{"compound": "MgNb₂N₄", "space_group": "Cc", "system": "compare: mixture", "method": "RPBE", "RPBE band gap [eV]": 1.60}
{"compound": "CsPd6S3", "space_group": "Cmmm", "method": "DFT-r2SCAN", "calculated E_g [eV]": 0.00}
{"compound": "CoTeO₃", "space_group": "Pnma", "method": "r2SCAN+rVV10", "calculated minimum direct band gap [eV]": 1.45}
{"compound": "ThOF₂", "space_group": "Pm", "method": "DFT-HSE06", "calculated minimum direct band gap [eV]": 7.16}
{"compound": "CaRuSi", "space_group": "P4/nmm", "method": "DFT-r2SCAN", "mass per unit volume [g/cm³]": 4.68, "E_compound − E_competing phases [meV per atom]": -66, "atomization energy per atom [eV atom⁻¹]": 5.07, "DOS at the Fermi level [per eV per atom]": 0.32}
{"compound": "YbCuSi", "space_group": "P6₃/mmc", "method": "DFT-r2SCAN", "maximum local magnetic moment [μ_B]": 0.38, "saturation magnetic polarisation J_s [T]": 0.00, "spin polarization ratio at the Fermi energy (absolute value) [%]": 0.0, "E(lowest non-FM order) − E(FM) [meV per magnetic atom]": -2}
{"compound": "Li2WO4", "space_group": "P2/c", "method": "DFT-HSE06", "calculated minimum direct band gap [eV]": 5.16, "mass per unit volume [g/cm³]": 5.91}
{"compound": "BaB₂O₃F₂", "space_group": "P31m", "method": "DFT-r2SCAN", "clamped-ion permittivity ε_∞ computed with the r2SCAN functional": 2.73}